Simulation summary

The (101) face of BeHgSi2As4 in I-4 was studied in r2SCAN+rVV10 (remark: may be polar), where its surface energy equals 0.96 J/m². TlLu3V4O16 in P-4m2 was studied in DFT-HSE06, where its calculated band gap with spin-orbit coupling equals 3.70 eV. Within DFT-r2SCAN, the (001) surface of YNi3P3 in I4/mmm (no spin) is found to have a work function of 5.24 eV. Zr4O3 in R-3m was studied in DFT-r2SCAN, where its mean surface energy of the equilibrium shape equals 0.51 J/m², its share of the equilibrium shape on its main form of face equals 68 %, its flatness of the equilibrium shape equals 3.88, its elongation of the equilibrium shape equals 1, its sphericity of the equilibrium shape equals 0.66 and its formation energy of a 5 nm particle equals -2.194 eV per atom. Hf3Au2N2 in R-3m was studied in DFT-r2SCAN, where its density equals 15.08 g/cm³, its energy above competing phases equals 130 meV/atom, its cohesive energy equals 6.29 eV/atom and its states at Fermi level equals 0.40 per eV per atom. Within G0W0 from r2SCAN, Zn3TeO4F4 in P2/c is found to have a calculated band gap by G0W0 of 4.41 eV. Within r2SCANh, Cd7AlP16 in P1 is found to have a volume of 22.9 Å³ per atom. A neutral missing Te atom (v_Te) in W4SiTe8 in F-43m was studied in r2SCAN+rVV10, where its change of the net moment by a vacancy equals 0.00 μB. Within the study of a defect (r2SCAN+rVV10, against HSE06's band edges), Cr on Sc's site in ScOI in P6cc is found to have a defect's formation energy in mid-gap, under the growth that favours it of 1.54 eV. Within DFT-r2SCAN, Y2Po3 in Fddd is found to have a net magnetic moment of 0.00 μB per atom. BaPdSe in P213 was studied in DFT-HSE06, where its calculated band gap equals 1.17 eV. Tl2Ru2O7 in Fd-3m was studied in DFT-PBEsol, where its volume equals 12.1 Å³ per atom. Within r2SCAN+rVV10, the (211) surface of MgBe31C16 in I-43m is found to have a surface energy of 2.67 J/m². BaTi6O13 in P-1 was studied in DFT-r2SCAN, where its density equals 4.56 g/cm³, its energy above competing phases equals 1 meV/atom and its cohesive energy equals 6.72 eV/atom. CsNdTe2 in R-3m was studied in r2SCAN+rVV10, where its bulk modulus equals 29 GPa. Within r2SCAN+rVV10, the (100) face of RaTaO3 in Pm-3m is found to have a work function of 1.93 eV.